Calculated properties

| Formula | Space group | System | Functional | Cleavage energy [J m-2] |
|---|---|---|---|---|
| carbon | Fmmm | sheet, 2L | rVV10 | 0.45 |